DFT results

When the reaction MoH2Cp2* → MoH2(Cp)* + (Cp)* on Mo(110) precovered with 6.8 O per nm² (in-plane cell area 1.75 nm²) is calculated with r²SCAN+rVV10//rev-vdW-DF2 (remark: the same calculation in rev-vdW-DF2 missed its lab check on clean surfaces' barriers; the clean surface was searched harder than the layer; the clean surface's value is doubtful), the change in apparent activation energy relative to the clean surface, both measured from the gas phase is 1.40 eV.
When the reaction Ru(CH2CHCHCH2)(PhEt)* → Ru(CH2CHCHCH2)* + PhEt* on Ru(0001) precovered with 10.1 H per nm² (1.59 nm² cell, PhEt: ethylbenzene) is calculated with r²SCAN+rVV10//rev-vdW-DF2 (remark: the same calculation in rev-vdW-DF2 missed its lab check on clean surfaces' barriers; the barrier may be far too high, as the path may not begin at the reactant's lowest pose; the search may have missed a lower arrangement of the layer; the clean surface was searched harder than the layer), the change in apparent activation energy relative to the clean surface, both measured from the gas phase is 1.03 eV.